compound  system  method  remark  mean energy of the lowest minority-spin Mo d level in the conduction band (above the valence band edge) [eV]  bottom of the lowest minority-spin Mo d level in the conduction band (above the valence band edge) [eV]  top of the lowest minority-spin Mo d level in the conduction band (above the valence band edge) [eV]  filling of the lowest minority-spin Mo d level in the conduction band [%]  share on Mo of the lowest minority-spin Mo d level in the conduction band [%]
P42/mnm phase of SnO₂ in which molybdenum substitutes for 2.08% of the tin atoms (5.7×10²⁰ dopants per cm³)  periodic array of neutral dopants, at the undoped r2SCAN lattice, no spin-orbit coupling  TASK on r2SCAN geometries  not checked against measurements  4.61  4.44  4.70  0.0  74